DFT results

Formula	Space group	System	Theory	Result
Pd$_6$NiAl$_2$	-	film, in (001) orientation,, approximately 12 Å in thickness, {110}-oriented in the parent tetragonal frame, magnesium in place of the outermost aluminum	PBEsol	mean distance to the nearest neighbour 2.521 Å; height between the outermost atoms 10.54 Å; distance from a replaced site to the nearest atom of the rest of the film 2.618 Å
TiWCr2N2	P4mm	(110) surface, 8.3 Å film	r²SCAN	mean distance to the nearest neighbour 2.001 Å; distance between the film's outermost nuclei 6.740 Å; shortest distance between two atoms 1.934 Å
monoclinic Nb$_2$V$_2$C$_3$(0 0 1) slab	C2/m	t$_{film}$ = 14.9 Å	r²SCAN	mean distance to the nearest neighbour 2.035 Å; distance between the film's outermost nuclei 13.25 Å; shortest distance between two atoms 1.902 Å
tetragonal La$_2$IrPd(1 1 0) slab	P4/mmm	t$_{film}$ = 10.1 Å	r²SCAN	mean distance to the nearest neighbour 2.885 Å; distance between the film's outermost nuclei 7.839 Å; shortest distance between two atoms 2.844 Å
tetragonal ordered Hf$_{0.4}$Zr$_{0.4}$Ti$_{0.2}$N(1 1 0) slab	I4mm	t$_{film}$ = 6.7 Å	r²SCAN	mean distance to the nearest neighbour 2.166 Å; distance between the film's outermost nuclei 4.782 Å; shortest distance between two atoms 1.994 Å
cubic MgSc$_2$Ir(1 1 0) slab	Fm$\bar{3}$m	t$_{film}$ = 4.7 Å	r²SCAN	mean distance to the nearest neighbour 2.676 Å; distance between the film's outermost nuclei 2.749 Å; shortest distance between two atoms 2.575 Å
trigonal CoAl$_5$(10$\bar{1}$0) slab	P$\bar{3}$m1	t$_{film}$ = 7.3 Å	r²SCAN	mean distance to the nearest neighbour 2.563 Å; distance between the film's outermost nuclei 7.122 Å; shortest distance between two atoms 2.393 Å
monoclinic K$_2$PuCl$_6$(1 1 0) slab	C2/m	t$_{film}$ = 11.7 Å	PBEsol	mean distance to the nearest neighbour 2.692 Å; distance between the film's outermost nuclei 8.537 Å; shortest distance between two atoms 2.560 Å
CoPt4Pd	P4/mmm	(110) surface, 3.8 Å film	r²SCAN	mean distance to the nearest neighbour 2.619 Å; distance between the film's outermost nuclei 1.952 Å; shortest distance between two atoms 2.548 Å
rhombohedral SnZrBr$_6$(11$\bar{2}$0) slab	R$\bar{3}$	t$_{film}$ = 6.8 Å	r²SCAN	mean distance to the nearest neighbour 2.550 Å; distance between the film's outermost nuclei 6.147 Å; shortest distance between two atoms 2.465 Å
RuRh4Al5	P4/mmm	(110) surface, 8.4 Å film	r²SCAN	mean distance to the nearest neighbour 2.531 Å; distance between the film's outermost nuclei 6.391 Å; shortest distance between two atoms 2.485 Å
trigonal ordered Hf$_{0.5}$Ti$_{0.5}$N(10$\bar{1}$0) slab	P$\bar{3}$m1	t$_{film}$ = 3.6 Å	r²SCAN	mean distance to the nearest neighbour 2.024 Å; distance between the film's outermost nuclei 3.781 Å; shortest distance between two atoms 1.870 Å
C14 Laves phase LuRe$_2$(10$\bar{1}$0) slab	-	t$_{film}$ = 4.6 Å	r²SCAN	mean distance to the nearest neighbour 2.614 Å; distance between the film's outermost nuclei 3.197 Å; shortest distance between two atoms 2.320 Å
SC16 gallium(III) arsenide(0 0 1) slab	-	t$_{film}$ = 6.9 Å	r²SCAN	mean distance to the nearest neighbour 2.423 Å; distance between the film's outermost nuclei 6.242 Å; shortest distance between two atoms 2.407 Å
trigonal SrMg$_2$As$_2$(10$\bar{1}$1) slab	P$\bar{3}$m1	t$_{film}$ = 10.1 Å	HSE06	mean distance to the nearest neighbour 2.741 Å; distance between the film's outermost nuclei 8.139 Å; shortest distance between two atoms 2.588 Å
MgYTl	P-62m	(10-10) surface, 19.4 Å film	r²SCAN	mean distance to the nearest neighbour 3.010 Å; distance between the film's outermost nuclei 18.30 Å; shortest distance between two atoms 2.912 Å
rhombohedral CoPtGe$_4$(11$\bar{2}$0) slab	R$\bar{3}$m	t$_{film}$ = 4.1 Å	r²SCAN	mean distance to the nearest neighbour 2.405 Å; distance between the film's outermost nuclei 2.185 Å; shortest distance between two atoms 2.298 Å
CdZn4Te5	Cm	(010) surface, 4.3 Å film	HSE06	mean distance to the nearest neighbour 2.599 Å; distance between the film's outermost nuclei 2.799 Å; shortest distance between two atoms 2.577 Å
vacancy-ordered double perovskite rubidium hexachlorozirconate(1 1 1) slab	-	t$_{film}$ = 17.5 Å	HSE06	mean distance to the nearest neighbour 2.711 Å; distance between the film's outermost nuclei 14.81 Å; shortest distance between two atoms 2.450 Å
Nb2CuCS2	P3m1	(11-20) surface, 5.0 Å film	PBEsol	mean distance to the nearest neighbour 2.173 Å; distance between the film's outermost nuclei 3.938 Å; shortest distance between two atoms 2.111 Å
4H hexagonal elemental silver(10$\bar{1}$1) slab	-	t$_{film}$ = 9.0 Å	r²SCAN	mean distance to the nearest neighbour 2.852 Å; distance between the film's outermost nuclei 7.483 Å; shortest distance between two atoms 2.836 Å
tetragonal TiVAs(1 0 0) slab	P4/nmm	t$_{film}$ = 5.3 Å	r²SCAN	mean distance to the nearest neighbour 2.524 Å; distance between the film's outermost nuclei 3.757 Å; shortest distance between two atoms 2.476 Å
monoclinic Ag$_2$In$_2$GeO$_6$(0 1 0) slab	C2/m	t$_{film}$ = 9.5 Å	HSE06	mean distance to the nearest neighbour 2.001 Å; distance between the film's outermost nuclei 7.685 Å; shortest distance between two atoms 1.870 Å
rhombohedral ordered Cd$_{0.2}$Hg$_{0.8}$Se$_{0.4}$Te$_{0.6}$(11$\bar{2}$0) slab	R3m	t$_{film}$ = 6.8 Å	r²SCAN	mean distance to the nearest neighbour 2.715 Å; distance between the film's outermost nuclei 5.123 Å; shortest distance between two atoms 2.611 Å
orthorhombic V$_4$Ni$_2$P$_3$(0 1 0) slab	Amm2	t$_{film}$ = 5.2 Å	PBEsol	mean distance to the nearest neighbour 2.279 Å; distance between the film's outermost nuclei 3.812 Å; shortest distance between two atoms 2.198 Å
PbMn2I6	C2/m	sheet, 1 layer	HSE06+D3	mean distance to the nearest neighbour 2.956 Å; height between the outermost atoms 3.639 Å; lattice constant a 4.266 Å; lattice constant b 22.67 Å
rhombohedral Mo$_2$CoNiSi$_2$(11$\bar{2}$0) slab	R3m	t$_{film}$ = 7.7 Å	r²SCAN	mean distance to the nearest neighbour 2.323 Å; distance between the film's outermost nuclei 6.042 Å; shortest distance between two atoms 2.248 Å
hexagonal ZrTi$_5$(10$\bar{1}$0) slab	P$\bar{6}$2m	t$_{film}$ = 4.4 Å	r²SCAN	mean distance to the nearest neighbour 2.796 Å; distance between the film's outermost nuclei 2.807 Å; shortest distance between two atoms 2.784 Å
orthorhombic V$_5$Ru$_6$Zn(0 1 0) slab	Cmmm	t$_{film}$ = 18.9 Å	r²SCAN	mean distance to the nearest neighbour 2.522 Å; distance between the film's outermost nuclei 17.12 Å; shortest distance between two atoms 2.399 Å
orthorhombic ordered In$_{0.2}$Al$_{0.8}$P$_{0.4}$As$_{0.6}$(1 0 0) slab	Imm2	t$_{film}$ = 4.0 Å	HSE06	mean distance to the nearest neighbour 2.363 Å; distance between the film's outermost nuclei 4.390 Å; shortest distance between two atoms 2.276 Å
CaLa	-	film, in (110) orientation,, thickness ≈ 10 Å, indexed as {100} in the underlying cubic cell, Li substituted for the outermost Ca	PBEsol	mean distance to the nearest neighbour 3.486 Å; height between the outermost atoms 7.376 Å; distance from a replaced site to the nearest atom of the rest of the film 3.502 Å
RuIn3	Pnma	(100) surface, 3.6 Å film	r²SCAN	mean distance to the nearest neighbour 2.624 Å; distance between the film's outermost nuclei 3.037 Å; shortest distance between two atoms 2.616 Å